| crystal | symmetry | case | theory | result |
|---|---|---|---|---|
| Pb4Sn4Se2SbTe5 | #8 | far pair | HSE06 | theoretical widest band gap in the vicinity of the Fermi level 0.260 eV; theoretical electronic gap between occupied and empty levels 0.000 eV |
| vanadium molybdenum antimonide (VMoSb4) | #8 | W substituting for Mo (W_Mo), 1 in 6 | HSE06 | density of electronic states g(E) within roughly 0.4 eV on either side of the Fermi level 0.311 states/eV per atom |
| In3Al2P3Sb2 | Cm | - | PBEsol | mean atomic volume 26.4 Å3/atom |
| intermetallic Pd5Ag2Bi | #12 | neutral missing Ag atom (V_Ag), 32-atom cell, from the pure elements | PBEsol | ΔEf 1.49 eV |
| MgHf2C | R3m | Cl substituting for C, 1 in 7 | MS0 | density of electronic states g(E) within roughly 0.4 eV on either side of the Fermi level 0.570 states/eV per atom |
| ScRu4Sn6 | I-42m | - | PBEsol | B0 135 GPa |
| GeSi3 | #157 | P substituting for Ge (P_Ge) (site 2 of 2), 16.7% P | HSE06 | theoretical widest band gap in the vicinity of the Fermi level 0.793 eV; theoretical electronic gap between occupied and empty levels 0.000 eV |
| Pt2GeBi | #57 | (010) face, 10.9 Å film | HSE06 | workfunction 4.41 eV |